Simulation summary

With TASK on r2SCAN geometries, we obtain for AlAs (F-43m) at 6.25% C occupancy of the Al site (1.4×10²¹ C atoms per cm³) (periodic array of neutral dopants, at the undoped r2SCAN lattice, no spin-orbit coupling) (remark: not checked against measurements) a calculated mean energy of the majority-spin impurity band in the gap (above the valence band edge) of 1.42 eV, a calculated bottom of the majority-spin impurity band in the gap (above the valence band edge) of 1.15 eV, a calculated top of the majority-spin impurity band in the gap (above the valence band edge) of 1.52 eV, a filling of the majority-spin impurity band in the gap of 96 %, a share on C of the majority-spin impurity band in the gap of 25 % and a share on C's neighbors of the majority-spin impurity band in the gap of 45 %. Calculations on 2H-MoS₂ (P63/mmc) substitutionally doped with bromine to 7.7×10²⁰ cm⁻³ (2.08% of the sulfur sites) (bulk layered crystal, periodic array of neutral dopants, at the undoped r2SCAN+rVV10 lattice, site symmetry 3m, no spin-orbit coupling) with TASK on r2SCAN+rVV10 geometries (remark: not checked against measurements; another form is close in energy, and other methods may prefer it; its carriers are neither clearly free nor bound) yield a calculated mean energy of the majority-spin impurity band in the gap (above the valence band edge) of 1.08 eV, a calculated bottom of the majority-spin impurity band in the gap (above the valence band edge) of 0.88 eV, a calculated top of the majority-spin impurity band in the gap (above the valence band edge) of 1.17 eV, a filling of the majority-spin impurity band in the gap of 49 %, a share on Br of the majority-spin impurity band in the gap of 8 % and a share on Br's neighbors of the majority-spin impurity band in the gap of 60 %.